{"formula": "the aqueous cleavage of the Si-Cl bond of Si(SiH3)3-Cl (a cluster model of silicon after a halogen's etch) by NH3", "case": "3 further explicit waters, etchant at 1 mol/L, associative path", "xc": "ωB97M-V/SMD//B3LYP-D4", "remark": "this method missed its lab check", "E_el(reactant complex) − E_el(separated reactants) [kJ/mol]": -32.8, "electronic energy change from the separated reactants to the first transition state (forming the Si-N bond) [kJ/mol]": -19.6, "E_elec rel. to isolated reactants (INT, adduct) [kJ/mol]": -70.9}
{"formula": "fluorine–zirconium neutral-atom pair in isolation", "case": "lowest-energy electronic solution found, classical scattering integral over the repulsive part of the pair potential, energy as E_CM", "xc": "scalar-relativistic CCSD(T)", "remark": "not checked against measurements", "diffusion cross-section Q⁽¹⁾ at E = 100 eV [Å²]": 2.71, "diffusion cross-section Q⁽¹⁾ at E = 300 eV [Å²]": 1.66, "diffusion cross-section Q⁽¹⁾ at E = 1000 eV [Å²]": 0.842}
{"formula": "gaseous WOF4(AsH3)⁻", "case": "doublet, anion of: (arsine)tetrafluorooxotungsten", "xc": "ωB97X-D3(BJ)", "ZPE [eV]": 0.953}
{"formula": "elementary step CH2CHO* + O* → CHCHO* + OH* on W(110)", "xc": "r2SCAN+rVV10//rev-vdW-DF2", "remark": "the same calculation in rev-vdW-DF2 missed its lab check", "reaction barrier referenced to the separately adsorbed reactants [eV]": 1.42}
{"formula": "monoclinic (P21/c) ZrO2 with Y on 6.25% and Ge on 3.12% of cation sites and compensating vacancies on 1.56% of O sites", "case": "stress-free, Zr29Y2GeO63 SQS supercell, one configuration", "xc": "HSE06 on r2SCAN+rVV10 geometries", "remark": "not checked against measurements", "theoretical band gap (counting any defect levels) [eV]": 5.21}
{"formula": "amorphous InGaZnO4 (cooled at 270 K/ps)", "case": "In atom (bonded to 6 O at 2.02 to 2.45 Å), defect-free, quenched sample 3", "xc": "HSE06 on r2SCAN geometries", "remark": "such values missed their lab check, which had only other elements; a learned potential made the glass", "¹¹⁵In NMR quadrupolar coupling parameter C_Q [MHz]": 374}
{"formula": "GaN", "case": "As_N-Va_N associate, q = +1", "xc": "r²SCAN", "remark": "such values missed their lab check", "initial-state N 1s BE shift vs. the perfect crystal (avg. of 2 atoms, 2.8 Å from defect center) [eV]": 0.34, "initial-state N 1s core-level binding-energy shift relative to the perfect crystal (single atom 3.5 Å from the defect center, lower value of the 2 inequivalent sites at that distance) [eV]": 0.64, "initial-state N 1s core-level binding energy shift relative to the pristine crystal for an atom 3.5 Å from the defect center (higher value of 2 inequivalent site types at that distance) [eV]": 0.71, "N 1s XPS binding energy shift from the pristine host (initial-state approximation, one atom 4.1 Å away from the defect center) [eV]": 0.60, "initial-state N 1s core-level binding-energy shift relative to the perfect crystal (single atom 4.2 Å from the defect center, lower value of the 2 inequivalent sites at that distance) [eV]": 0.36, "initial-state N 1s core-level binding energy shift relative to the pristine crystal for an atom 4.2 Å from the defect center (higher value of 2 inequivalent site types at that distance) [eV]": 0.60}
{"formula": "LiCu2Sn", "sg": "P63/mmc", "case": "at the r2SCAN equilibrium geometry", "xc": "LAK + Boltzmann transport with a constant mean free path", "remark": "not checked against measurements", "three-axis-averaged transverse orbital Δρ/ρ(0) at Bℓ = 100 T nm (ℓ the mean free path) [%]": 1.3, "three-axis-averaged transverse orbital Δρ/ρ(0) at Bℓ = 1000 T nm (ℓ the mean free path) [%]": 23, "orbital Δρ/ρ (B ∥ I, three-axis average, Bℓ = 100 T nm) [%]": 0.40, "orbital Δρ/ρ (B ∥ I, three-axis average, Bℓ = 1000 T nm) [%]": 6.7}
{"formula": "SiBr2⁻ formation by electron attachment to gas-phase SiBr3 with loss of a neutral bromine atom", "xc": "B2GP-PLYP-D3(BJ)//ωB97X-D3(BJ)", "remark": "not checked against measurements", "E_th (thermochemical, 0 K) [eV]": 0.78}
{"formula": "C2H2/CoSi2(111) (Si-terminated)", "xc": "RPBE//rev-vdW-DF2", "remark": "the same calculation in rev-vdW-DF2 missed its lab check", "E_ad (negative = bound) [eV]": -1.85, "formation energy with CH4(g) and H2(g) as reference states [eV]": 2.69}
{"formula": "the gas-phase dissociation HMe-amd⁺ → Me-amd + H⁺", "case": "parent molecule: N,N'-dimethylacetamidine", "xc": "ωB97M-V//ωB97X-D3(BJ)", "remark": "not checked against measurements", "D(0 K) [eV]": 9.64}
{"formula": "interstitial H in a non-crystalline In-Ga-Zn mixed oxide (In:Ga:Zn = 4:1:1 by moles of metal)", "xc": "DD-PBE0", "remark": "a learned potential made the glass; not checked against measurements; only 5 of 28 sites gave a value; in r2SCAN it would probably ionise first at most sites; a larger cell would probably lower r2SCAN's barrier at most sites", "site-to-site standard deviation of the minimum single-hop barrier from metal-bound H to a hydroxyl, q = -1 [eV]": 0.51}
{"formula": "amorphous HfO2 with 6.7 OH per nm²", "case": "reaction O-H* + HfI4 → O-HfI3* + HI at a full inhibitor layer of (dimethylamino)trimethylsilane (bound by SiMe3(NMe2) + H* → SiC3H9* + C2H7N; 2.5 per nm²), 1.19 nm² cell, gas at 10 Pa", "xc": "transition-state theory on optB88-vdW//r2SCAN+rVV10", "remark": "not checked against measurements; one patch of a glass that a learned potential made; with estimated vibrations", "log10 of the net rate per site in s⁻¹ at 150 °C, for this reaction in the absence of competing ones": -7.8, "log10 of the net rate per site in s⁻¹ at 250 °C, for this reaction in the absence of competing ones": -6.7, "log10 of the net rate per site in s⁻¹ at 350 °C, for this reaction in the absence of competing ones": -5.9}
{"formula": "O vacancy with added S near the amorphous HfO2/amorphous InGa3Zn2O8 interface", "case": "d_int = 0.2 Å (in a-HfO2, from interface #1)", "xc": "HSE06", "remark": "one site in one model; a metastable level; includes a wider rearrangement of the stack; this method missed its lab check", "(+1/0) charge transition level above the a-InGa3Zn2O8 VBM [eV]": 1.85}
{"formula": "amorphous SiO2 with 4.1 OH per 100 Å² of surface", "case": "reaction MoF6 → MoF5* + F* at a full inhibitor layer of butylphosphonic acid (bound by BuPO3H2 + OH* → PC4H10O3* + H2O; 3.4 per nm²), 1.45 nm² surface unit cell", "xc": "optB88-vdW//r2SCAN+rVV10", "remark": "not checked against measurements; one patch of a glass that a learned potential made; the slab has a lower form", "ΔE_rxn (separated reactants → adsorbed products) [eV]": 0.18}
{"formula": "solid C12H27B (SMILES CC(C)(C)B(C(C)(C)C)C(C)(C)C)", "case": "molecular crystal, space group P63", "xc": "rev-vdW-DF2", "crystal density [g cm⁻³]": 0.946, "lattice constant a [Å]": 8.399, "lattice constant c [Å]": 10.466, "wavenumber of the softest optical mode at Γ [cm-1]": 35}
{"formula": "reaction Co(Me-amd)2* → Co(CH3NC(CH3)NCH2)(Me-amd)* + H* on Co(0001)", "case": "Me-amd: N,N'-dimethylacetamidinate", "xc": "rev-vdW-DF2", "remark": "this method puts whole depositions too far uphill", "reaction energy at infinite separation of the adsorbed species [eV]": -0.06}
{"formula": "orthorhombic Pca2_1 HfO2:Sc (6.25% of cation sites) with compensating vacancies on 1.56% and additional uncompensated vacancies on 1.56% of the O sites", "case": "unstressed, one Hf30Sc2O62 SQS, uniform polarization inversion, SA-type oxygen displacement across the cation planes, Pbcm structure on the path", "xc": "r2SCAN+rVV10", "average anion displacement relative to the cations [Å]": 0.707, "average dynamical charge per anion along the switching path [e]": -2.03}
{"formula": "reactant-side complex (gas-phase oxidative addition, Mo(CO)5 + CH3OH → MoH(CH3O)(CO)5)", "case": "multiplicity: singlet", "xc": "ωB97X-D3(BJ)", "d(O–H) for the bond broken by the reaction [Å]": 0.96, "MBO of the O–H bond that breaks in the reaction": 0.95, "r(Mo–O) for the bond made in the reaction [Å]": 2.33, "bond order (Mayer) of the Mo–O bond formed on going from reactants to products": 0.21, "r(Mo–H) for the bond made in the reaction [Å]": 2.84, "bond order (Mayer) of the Mo–H bond formed on going from reactants to products": 0.00}
{"formula": "amorphous multicomponent oxide with In, Ga and Zn cations in a mole ratio of 1:3:6", "case": "O atom (neighbours Ga at 1.85 Å (which has 4 O), Zn at 1.93 Å (4 O), Zn at 1.99 Å (4 O), Zn at 2.13 Å (4 O)), pristine, quenched model 4", "xc": "HSE06 ΔSCF on r2SCAN geometries", "remark": "not checked against measurements; a learned potential made the glass", "ΔE_B(O 1s) with respect to the pristine-film O average [eV]": 0.25}
{"formula": "hexagonal BN", "case": "Sr_B center, each chemical potential set to the energy per atom of the pure element", "xc": "HSE06", "remark": "not checked against measurements", "midgap formation energy [eV]": 6.54, "energetically most favorable charge state, Fermi level halfway between VBM and CBM [e]": -1, "charge-state +1 formation energy (E_F at the VB maximum) [eV]": 5.72, "charge-state 0 formation energy (E_F at the VB maximum) [eV]": 7.12, "charge-state -1 formation energy (E_F at the VB maximum) [eV]": 9.30}
{"formula": "gaseous Cu(NH2)2", "case": "name: diamidocopper", "xc": "ωB97X-D3(BJ)", "Cu Hirshfeld charge [e]": 0.47, "sum of Hirshfeld atomic charges within each amido ligand [e]": -0.24, "Hirshfeld spin population ρ_spin(Cu)": 0.42, "Hirshfeld spin population ρ_s of each NH₂ ligand": 0.29}
{"formula": "a-Si3N4 with an areal density of 4.3 per nm² for NH2 and 4.3 per nm² for NH", "case": "reaction N-[C3H7Cl2Si]* + MoO2Cl2 → N-MoOCl2(O[C3H7Cl2Si])* at a full inhibitor layer of trichloro(propyl)silane (bound by Si(nPr)Cl3 + H* → SiC3H7Cl2* + HCl; 2.6 per nm²), less one molecule per cell,, 1.16 nm² surface unit cell", "xc": "HSE06-D3(BJ)//r2SCAN+rVV10", "remark": "not checked against measurements; its edge-sharing tetrahedra may be unusually reactive; one patch of a glass that a learned potential made; the slab has a lower form", "ΔE_rxn (separated reactants → adsorbed products) [eV]": -0.59}
{"formula": "reaction BC* → B* + C* on Al/Sc-terminated Al3Sc(111)", "xc": "harmonic transition-state theory on optB88-vdW//rev-vdW-DF2", "remark": "the same calculation in rev-vdW-DF2 missed its lab check on barriers; the surface itself rearranges; an adsorbed atom has sunk below the surface", "log10 of the reverse rate coefficient in s⁻¹ per surface site at 300 °C, for unit coverages of the reacting species": 6.1}
{"formula": "In2O3 (Ia-3) doped with titanium to 9.5×10²⁰ cm⁻³ (3.12% of the indium sites)", "case": "periodic array of neutral dopants, site beside 6 O, at the undoped r2SCAN lattice, site symmetry 2", "xc": "r²SCAN", "remark": "the same calculation in HSE06 missed its lab check; another form is close in energy, and other methods may prefer it", "SOC-induced change in the optical effective mass (undoped host, rigid-band approximation, same electron concentration) [%]": 0.0}
{"formula": "gaseous FeO2", "case": "name: iron dioxide", "xc": "ωB97X-D3(BJ)", "remark": "a ground state's spin is unsure", "r(Fe-O) (center to ligand) [Å]": 1.586, "θ_O-Fe-O [°]": 118}
{"formula": "β2(2×4) reconstruction of otherwise bare GaAs(001)", "case": "reaction H2(g) + Cl* → H* + HCl(g) (exchange with a surface group; the molecule's H atom bonds to the surface group's Cl atom, and the rest of the molecule stays on the surface) at a surface Ga atom at the trench's edge, H on an adjacent As, 2.55 nm² surface cell", "xc": "RPBE//r2SCAN+rVV10", "remark": "not checked against measurements", "binding energy before reaction (negative if bound) [eV]": 0.08, "energy of the separated products relative to the separated reactants [eV]": 0.91, "energy change from separated reactants to products still adsorbed on the surface [eV]": 0.84, "energy of desorption of the gaseous product [eV]": 0.07}
{"formula": "the reaction CH3C(CH)OH* → CH3C(C)OH* + H* on Ir(211)", "xc": "r2SCAN+rVV10//rev-vdW-DF2", "remark": "the same calculation in rev-vdW-DF2 missed its lab check", "transition-state energy relative to the adsorbed reactant [eV]": 0.68}
{"formula": "cyclo[CCCHCHCH]* ⟶ CHCHCCCH* on CoSi(100) with mixed Co/Si termination", "xc": "optB88-vdW//rev-vdW-DF2", "remark": "not checked against measurements", "reaction energy at infinite separation of the adsorbed species [eV]": 0.10}
{"formula": "reaction CH* → C* + H* on Si/Ti-terminated C54-TiSi2(131) (axes a < b < c)", "xc": "r2SCAN+rVV10//rev-vdW-DF2", "remark": "the same calculation in rev-vdW-DF2 missed its lab check", "transition-state energy relative to the adsorbed reactant [eV]": 1.72}
{"formula": "Σ17 (334)[1-10] symmetric tilt grain boundary in bcc Ta", "xc": "PBEsol + Landauer transport", "remark": "the same calculation in r2SCAN missed its lab check; may include another fault beside the boundary; a lower structure may exist", "resistance–area product (RA) [fΩ m²]": 0.628, "R̄ [%]": 52.6, "conductance per area from the Landauer formula [×10¹⁵ S/m²]": 0.8373}
{"formula": "(0001)-oriented Ru with a (2×2) superstructure of hcp-bound O (one O per four surface Ru atoms)", "case": "reaction MoOCl4 → MoCl4* + O*, 1.01 nm² surface unit cell", "xc": "optB88-vdW//r2SCAN+rVV10", "remark": "r2SCAN+rVV10 missed its lab check on barriers; a higher saddle may lie on the way", "reaction barrier from the adsorbed state [eV]": 0.75, "E_TS relative to the separated reactants [eV]": -2.22}